DFT results

[optB88-vdW//rev-vdW-DF2] NHN adsorbed on Ir(111) (remark: the same calculation in rev-vdW-DF2 missed its lab check): formation energy relative to NH3(g) and H2(g) = 1.49 eV
[optB88-vdW//rev-vdW-DF2] acetylacetonate species MoO2(acac) adsorbed on the (321) face of molybdenum, acac: acetylacetonate (remark: the same calculation in rev-vdW-DF2 missed its lab check): energy of formation from Mo(s), CH4(g), H2O(g) and H2(g) = -0.88 eV
[r2SCAN+rVV10//rev-vdW-DF2] CF3C(O)2CHC(O)CFO* on Cu(111) (remark: the same calculation in rev-vdW-DF2 missed its lab check): formation energy relative to H2O(g), CH4(g), HF(g) and H2(g) = 10.07 eV
[optB88-vdW//rev-vdW-DF2] CH2CHC(O)CHCCHC* on Rh(111) (remark: the same calculation in rev-vdW-DF2 missed its lab check): reaction energy to form it from the gases CH4, H2O and H2 = 6.98 eV
[HSE06 (relaxed in HSE06)] one N atom replacing one O atom in a-InGaZnO4 at a reduced density of 5.53 g/cm³, nearest neighbors of the original O atom: Ga (1.90 Å), Zn (2.02 Å), In (2.11 Å), Zn (2.12 Å), EF = EC, vs. ½N2 and ½O2 (remark: a learned potential made the glass; not checked against measurements, and a related check on crystals missed; one site in one model): formation energy of the defect in the +1 charge state = 5.53 eV, formation energy of the defect in the 0 charge state = 4.96 eV, formation energy of the defect in the -1 charge state = 3.66 eV
[r2SCAN+rVV10//rev-vdW-DF2] SiH2OH adsorbed on Si-terminated tetragonal MoSi2(112) (remark: the same calculation in rev-vdW-DF2 missed its lab check): reaction energy to form it from the gases H2O, SiH4 and H2 = -1.79 eV
[rev-vdW-DF2] Mo(HCl)(NH2)Cl2 adsorbed on Mo/N-terminated β-Mo2N(001) (remark: this method missed its lab check; some starts fell apart, so it may be short-lived): energy of formation from Mo(s), HCl(g), NH3(g) and H2(g) = -4.36 eV
[optB88-vdW//rev-vdW-DF2] CH3CHNHCH3* on Ru(0001) (remark: the same calculation in rev-vdW-DF2 missed its lab check): reaction energy to form it from the gases CH4, NH3 and H2 = 1.32 eV
[r2SCAN+rVV10//rev-vdW-DF2] CHC* on Co(0001) (remark: the same calculation in rev-vdW-DF2 missed its lab check): formation energy relative to CH4(g) and H2(g) = 2.75 eV
[r2SCAN+rVV10//rev-vdW-DF2] cyclo[C(CH2CH3)(Si)CHCHCHCH] adsorbed on Ni/Si-terminated NiSi(010) (axes b < a < c) (remark: the same calculation in rev-vdW-DF2 missed its lab check): reaction energy to form it from the gases CH4, SiH4 and H2 = 5.77 eV
[optB88-vdW//rev-vdW-DF2] AlH3I adsorbed on Al/Sc-terminated Al3Sc(111) (remark: the same calculation in rev-vdW-DF2 missed its lab check; a pose with a barely broken bond is lower; some starts fell apart, so it may be short-lived): formation energy relative to Al(s), HI(g) and H2(g) = -1.78 eV
[rev-vdW-DF2] CH3N adsorbed on δ-Ni2Si(100) (b < a < c setting) with Ni termination (remark: this method missed its lab check): reaction energy to form it from the gases CH4, NH3 and H2 = 0.83 eV